{"compound": "GeTiO3", "space_group": "P4mm", "system": "at 12 GPa", "method": "AM05", "theoretical direct band gap [eV]": 2.316}
{"compound": "barium oxide", "space_group": "Pm-3m", "system": "in the SrO lattice", "method": "PBEsol", "harmonic mean of the directional hole effective masses [mₑ]": 0.747}
{"compound": "La8P3NS3", "space_group": "R-3m", "system": "(10-10) plane strained biaxially by -1%", "method": "PBEsol", "c-axis lattice parameter [Å]": 19.86, "crystal density [g/cm^3]": 5.570, "average nearest-neighbor distance [Å]": 2.783, "shortest bond length from S to its first coordination sphere [Å]": 2.904, "distance from sulfur to the furthest atom in its first coordination sphere [Å]": 2.941, "strain perpendicular to the (10-10) plane [%]": 0.974}
{"compound": "Ru2Hf2C3", "space_group": "C2/m", "method": "PET-OMat-S (machine-learned potential)", "G_Hill [GPa]": 116.5, "E_VRH [GPa]": 292.4, "νH": 0.255, "polycrystalline longitudinal elastic wave velocity vl [km/s]": 5.612, "polycrystalline transverse sound velocity [km/s]": 3.219, "elastic Debye temperature θD [K]": 458.0}
{"compound": "Mg2In2S3Te2", "space_group": "P-3m1", "method": "r2SCAN+D3(BJ)", "harmonic mean of the directional hole effective masses [mₑ]": 0.299}
{"compound": "Sn2Zn3Se2Te3", "space_group": "C2/m", "method": "r²SCAN", "V/N [A^3/atom]": 25.2}
{"compound": "HfZrN2O", "space_group": "I4mm", "system": "on the lattice of HfTiN2O", "method": "B3PW91", "theoretical direct band gap [eV]": 3.471}
{"compound": "GeO2", "space_group": "P21/c", "method": "PBEsol", "remark": "doubtful", "harmonic mean of the directional hole effective masses [mₑ]": 6.965}
{"compound": "Mn3Co2PtNi2", "space_group": "Fmm2", "method": "r²SCAN", "remark": "doubtful: it relaxed to a cell whose proportions differ from the given one's by over 8%", "compression modulus [GPa]": 151}
{"compound": "YGaAl2N4", "space_group": "C2/m", "system": "on the lattice of InGaAl2N4", "method": "HSE06", "effective mass of electrons [mₑ]": 0.43}
{"compound": "Pb6S2SeTe3", "space_group": "Pmmm", "method": "r²SCAN", "V/N [A^3/atom]": 31.5}
{"compound": "Al3PAs2", "space_group": "P-3m1", "method": "PET-OMat-S (machine-learned potential)", "heat of formation [eV/atom]": -0.24}